Simulation summary

Calculations on the aqueous cleavage of the B-O bond of B(OH)F-OSi(OH)3 (a cluster model of borosilicate glass) by HF with H3O⁺ (3 further explicit waters, etchant at 1 mol/L, its parts already together, associative path) with ωB97M-V/SMD//B3LYP-D4 (remark: this method missed its lab check; rough, as its top isn't a saddle) yield a gas-phase electronic term ΔE‡_gas of the Gibbs energy of activation at 25 °C of 49.2 kJ mol⁻¹, a continuum solvation correction ΔΔG_solv to the free-energy barrier at 25 °C of -3.4 kJ mol⁻¹, a ΔZPE‡ at 25 °C of -2.1 kJ mol⁻¹, a ΔH‡_thermal (25 °C, excl. ZPE) of -1.1 kJ mol⁻¹ and a contribution of the entropy of activation to ΔG‡ at 25 °C (−TΔS‡) of 2.3 kJ mol⁻¹.
With rev-vdW-DF2, we obtain for the Al(CH₃)₂Cl + RuCl₄ → Al(CH₃)₂Cl₂ + RuCl₃ reaction with all species adsorbed on Al-terminated RuAl(100) (remark: this method missed its lab check; close to its periodic image, so may depend on the cell's size; further bonds break past the saddle) a reaction barrier referenced to the separately adsorbed reactants of 0.75 eV.
Calculations on a substitutional Re impurity at the Hf site (ReHf) in m-HfO₂ (net spin 2 μB at charge -1 and 3 μB at charge -2) with DFT-r2SCAN (remark: a lower electronic state was found; one charge is never the lowest (negative U); the spin is unsure; one vibration describes it poorly; the host also self-traps holes; from an extrapolated curve; such barriers missed their lab check, and real ones can be far lower) yield a classical barrier to hole trapping by the defect in charge state -2, from configuration-coordinate curves of 1.83 eV and a Marcus hole-capture barrier, q = -2 of 0.41 eV.
With HSE06 on r2SCAN geometries, we obtain for a Ga atom (bonded to 5 O at 1.81 to 2.02 Å) in amorphous phase of In-Ga-Zn-O with 3:1:1 cation stoichiometry (defect-free, quenched sample 1) (remark: such values missed their lab check; a learned potential made the glass) a C_Q(⁷¹Ga) of 13.4 MHz.
With rev-vdW-DF2, we obtain for CHNH on the mixed silicon/titanium-terminated Ti₅Si₃ (0001) surface (remark: this method missed its lab check; the program warned about an electronic state) an E_form (ref. CH₄(g), NH₃(g), H₂(g)) of -0.62 eV.
With r2SCAN with half a core hole, we obtain for an O atom (neighbours Ga at 1.94 Å (which has 5 O), Ga at 1.97 Å (4 O), Ga at 2.03 Å (6 O), Ga at 2.06 Å (5 O)) in a-Ga₂O₃ (defect-free, quenched sample 2, 1 eV broadening, energy scale calibrated to ZnO's measured peak) (remark: such values missed their lab check; a learned potential made the glass) an O K-edge onset energy (σ = 0.25 Mb) of 533.14 eV, an O K-edge XAS centroid (528–548 eV) of 539.43 eV, an O K-edge XANES peak energy (peak 1 of 3) of 535.7 eV, an absorption peak position E_peak at the O K edge (peak 2 of 3) of 539.9 eV and a position of the 3rd of 3 oxygen K-edge X-ray absorption peaks of 543.7 eV.
Calculations on isolated Mo atom on defective free-standing ML 1H-TaS₂ (one V_S, upper S sublayer) with r2SCAN+rVV10 on rev-vdW-DF2 geometries (remark: not checked against measurements; noisy, as this method makes the sheet falsely magnetic) yield an Eb for penetration through the sheet, from the most stable site of 2.41 eV.
Calculations on adsorbed CH₂OH on Ir(111) with preadsorbed F at 13.6 atoms/nm² (1.03 nm² cell) with optB88-vdW//rev-vdW-DF2 (remark: the same calculation in rev-vdW-DF2 missed its lab check on clean surfaces) yield an E_form (ref. CH₄(g), H₂O(g), H₂(g)) of -0.37 eV and an adsorption energy difference from the bare surface (positive if weaker) of -1.10 eV.
Calculations on ScRe₂O₆ (P2₁/c) (r2SCAN structure, axes b < c < a) with DFT-r2SCAN yield a mean Fermi velocity vF of 2.70 ×10⁵ m/s.
Calculations on the reaction [C4H7O]* + Mo(PhEt)2 → [C4H7O]Mo(PhEt)* + PhEt (Mo(PhEt)2 = bis(ethylbenzene)molybdenum) at a full inhibitor layer of butanal (bound by butanal → C4H7O* + ½ H2; 4.0 per nm²), less one molecule per cell, on clean W(110) surface (1.48 nm² cell) with rev-vdW-DF2//r2SCAN+rVV10 (remark: not checked against measurements; from a constrained structure, not a true saddle; the true top may be higher) yield a transition-state level, with the zero of energy at the separated reactants of 0.95 eV and an ETS − EIS, with the adsorbed state as initial state (IS) of 1.82 eV.
With r2SCAN with HSE06 band edges + a polaron self-interaction correction, we obtain for a substitutional Ce impurity at the Si site (CeSi) in sinoite (Si₂ON₂) (remark: less sure for a partly filled d or f shell; the host's gap may be too narrow; not checked against measurements) a (+1/0) level relative to the valence band maximum of 0.90 eV and a (+1/0) level's depth below the conduction band minimum of 5.72 eV.
Calculations on hexafluoroacetylacetone (enol) adsorbed on dried amorphous SiO2, with strained, exposed Si and 1.4 free OH per nm² (coverage 0.69 per nm², intact) with HSE06-D3//r2SCAN+rVV10 (remark: the same calculation in r2SCAN+rVV10 missed its lab check; one small patch, and a learned potential made the glass; the surface is metastable, as it has a lower form; at best metastable, as a reacted form is lower in r2SCAN+rVV10) yield a ΔE_ads (negative means binding) of -0.78 eV.
Calculations on a substitutional Ar impurity at the Al site (ArAl) in Al₃Sc (Pm-3m) with DFT-PBEsol (remark: not checked against measurements) yield a defect formation energy relative to the lowest-energy Ar site at the Al-rich limit where a native defect becomes spontaneous of 2.11 eV, a defect formation energy relative to the lowest-energy Ar site at the Sc-rich limit where a native defect becomes spontaneous of 0.00 eV and a ΔEf relative to the most stable Ar site (midpoint chemical potentials) of 0.42 eV.
With r2SCAN on r2SCAN+rVV10 geometries, we obtain for an N atom (bonded to 2 C and Al; one of 3 alike) of gaseous tris(diethylamido)aluminium (Al(NEt2)3) (isolated molecule) a N Bader charge (ground state) of -1.52 e and a Bader charge on core-ionised N, counting the hole's positive charge of -1.31 e.
Calculations on an O atom (bonded to 2 Ga and 1 Zn; to 1 In, 1 Ga and 1 Zn without the defect; 2.47 Å from the defect) at an O vacancy holding one H (charge -1; as H on metal; the missing O was bonded to 1 In, 1 Ga and 1 Zn; nearest metals Zn at 1.6 Å, In at 2.0 Å, Ga at 2.5 Å, Zn at 3.1 Å and Zn at 3.5 Å) in a-InGaZnO₄ model prepared by cooling at 270 K/ps with LAK on r2SCAN geometries (remark: such values missed their lab check; a learned potential made the glass; it may ionize in a larger cell; metals trap two of the electrons, and in HSE06 such forms are almost never as stable as charge +1; includes a lasting rearrangement of the glass) yield a nuclear quadrupole coupling constant C_Q of ¹⁷O of 4.86 MHz.
Calculations on loss of one Cl atom from adsorbed SiClI₃ to the surface, forming SiI₃* and Cl*, on Si-terminated TiSi₂ (C54) (111) with RPBE//rev-vdW-DF2 (remark: only an estimate, as no saddle converged) yield an Ea,app (from the gas-phase reactant) of 0.82 eV.
With ωB97M-V//ωB97X-D3(BJ), we obtain for the gas-phase dissociation Nb(NtBu)(OH)⁺ → Nb(NtBu) + OH⁺ (remark: not checked against measurements) a dissociation energy at 0 K of 11.58 eV.
With DFT-r2SCAN, we obtain for a Ga atom (bonded to 4 O; 2.67 Å from the defect) at interstitial H (charge -1; as H on metal; nearest metals Ga at 1.6 Å, In at 1.9 Å, Ga at 2.7 Å, In at 2.9 Å and Ga at 3.0 Å) in a-In-Ga-O (cation ratio In:Ga = 1:1) (remark: not checked against measurements; a learned potential made the glass; usually not the lowest form at this charge; without the cell's charged background, about 0.2 eV higher per unit of positive charge; with the core hole its sign may differ) an initial-state chemical shift of the Ga 1s binding energy from its mean in the defect-free film of -0.05 eV and an initial-state chemical shift of the Ga 1s XPS binding energy from the same atom's defect-free value of -0.07 eV.
Calculations on gaseous GeFBr2⁻ (singlet, anion of: dibromofluorogermyl radical) with ωB97X-D3(BJ) yield a germanium–fluorine distance of 1.800 Å, a Ge–Br interatomic distance (central atom to ligand) of 2.469 Å, a bromine–germanium–bromine angle of 98 deg and a bond angle ∠(Br–Ge–F) of 96 deg.
Calculations on butanethiol adsorbed on (0001)-oriented β-Si₃N₄ surface functionalized with chlorine at 6.0 atoms/nm² and NH at 6.0 groups/nm² (1.50 nm² cell) with ωB97M-V//r2SCAN+rVV10 (remark: not checked against measurements) yield an energy change on adsorption of the intact molecule (negative if bound) of -0.42 eV.
Calculations on a Zn atom (bonded to 4 O; 2.42 Å from the defect) at interstitial H (charge +1; as a hydroxyl; nearest metals Zn at 2.2 Å, Ga at 2.4 Å, Zn at 2.4 Å, In at 2.6 Å and In at 2.8 Å) in amorphous phase of In-Ga-Zn-O with 2:1:1 cation stoichiometry with DFT-r2SCAN (remark: such values missed their lab check; a learned potential made the glass; the sign means little, as η is near 1) yield a ⁶⁷Zn C_Q of -13.7 MHz and an electric field gradient asymmetry parameter of 0.95.
Calculations on the second transition state in the aqueous cleavage of the Si-Ge bond of Si(GeH3)(OH)2-GeH3 (a cluster model of SiGe) by H2F3⁻ (3 further explicit waters, etchant at 1 mol/L, associative path; at this point: 2 H transfers) with ωB97M-V/SMD//B3LYP-D4 yield a Wiberg bond order between the central Si and the leaving Ge of 0.89, an IAO partial charge of the central Si of 1.23 e and a partial charge on the leaving germanium from intrinsic atomic orbital analysis of 0.13 e.
With r2SCAN+rVV10, we obtain for an O atom (bonded to C) of intact adsorbed CO on bare alpha-Al₂O₃ (0001) (coverage 0.73 per nm²) a length of the O–C bond of 1.12 Å and a height along the surface normal, measured from the adsorbate-free slab's topmost heavy atom of 3.5 Å.
With CCSD(T)//ωB97X-D3(BJ), we obtain for the gas-phase dissociative electron attachment e⁻ + AlHCl → AlH⁻ + Cl (remark: not checked against measurements) an Eth (thermochemical, 0 K) of 3.39 eV.
Calculations on the dissociation of Mo(N(CH₃)₂)(NH)* into Mo(NH)* and N(CH₃)₂* on Mo/N-terminated β-Mo₂N(001) with r2SCAN+rVV10//rev-vdW-DF2 (remark: the same calculation in rev-vdW-DF2 missed its lab check) yield a barrier height from the adsorbed reactant to the transition state of 1.65 eV.
With transition-state theory on rev-vdW-DF2//r2SCAN+rVV10, we obtain for the reaction Ru(chd)(CO)3 → C9H7O3Ru* + H* (by C-H scission, on the surface's metal atoms; Ru(chd)(CO)3 = tricarbonyl(1,3-cyclohexadiene)ruthenium) at a full inhibitor layer of acetylacetone (enol) (bound by Hacac → C5H7O2* + ½ H2; 3.4 per nm²), less one molecule per cell, on bare TiN(100) slab (1.78 nm² cell, gas at 10 Pa) (remark: not checked against measurements; from a constrained structure, not a true saddle; its electronic state is in doubt; the final products' energy is unknown; with estimated vibrations) a log₁₀ of the net reaction rate per surface site (s⁻¹) at 150 °C, side reactions ignored of -23.8, a log₁₀ of the net reaction rate per surface site (s⁻¹) at 250 °C, side reactions ignored of -19.6 and a log₁₀ of the net reaction rate per surface site (s⁻¹) at 350 °C, side reactions ignored of -16.7.
With r2SCAN-D4//PBE0-D3(BJ), we obtain for the gas-phase reaction Sb(NEtMe)3 → SbH(NEtMe)2 + MeN=CHMe (remark: not checked against measurements) a ΔH_rxn at 298 K of 88.7 kJ mol⁻¹.
Calculations on the gas-phase abstraction Ir(acac)(CO)2 + CH3 → Ir(CH3C(O)CHC(CH2)O)(CO)2 + CH4 (acac: acetylacetonate) with transition-state theory with Eckart tunneling on ωB97M-V//ωB97X-D3(BJ) (remark: not checked against measurements) yield a log10 of the high-pressure-limit rate constant (cm³ molecule⁻¹ s⁻¹) at 100 °C of -17.9, a log10 of the high-pressure-limit rate constant (cm³ molecule⁻¹ s⁻¹) at 200 °C of -17.0, a log10 of the high-pressure-limit rate constant (cm³ molecule⁻¹ s⁻¹) at 300 °C of -16.3 and a log10 of the high-pressure-limit rate constant (cm³ molecule⁻¹ s⁻¹) at 400 °C of -15.8.
Calculations on Zn on Cu's site at the intrinsic stacking fault on (111) in Cu (Fm-3m) with DFT-r2SCAN yield a Bader charge on Zn at the site closest to the fault plane of 0.24 e, a shortest interatomic distance from Zn at the site adjacent to the fault plane (closest site) of 2.541 Å, a net atomic charge of Zn from Bader analysis, far from the fault of 0.24 e, a shortest bond length of Zn in the bulk-like region away from the fault of 2.543 Å and a defect relaxation volume away from the fault, in the bulk-like region of 1.8 Å3.
With CCSD(T)//ωB97X-D3(BJ), we obtain for the gas-phase dissociative electron attachment e⁻ + SnHBr → SnH⁻ + Br (remark: not checked against measurements) an Eth (thermochemical, 0 K) of 2.09 eV.
With RPBE on rescaled r2SCAN geometries, we obtain for a free-standing 0.98 nm diameter [100] nanowire of Rh (Fm-3m) (21 atoms per repeat) (remark: functionals differ widely on its moments) a largest local magnetic moment on any atom of 0.00 Bohr magnetons.
Calculations on H2 adsorbed on Si(100)-(2×1), with one H on each dimer atom, carrying the product of Si-H* + RuCpEt(CO)2 → Si-RuEt(CO)2* + CpH (1.18 nm² cell) with rev-vdW-DF2//r2SCAN+rVV10 (remark: not checked against measurements; includes a rearrangement of the surface) yield an energy change on adsorption of the intact molecule (negative if bound) of -0.70 eV.